Simulation summary

According to DFT (r2SCAN), CmC2 in Cmcm, #63 has a G-modulus of 87 GPa and a Young's modulus (Y) of 220 GPa.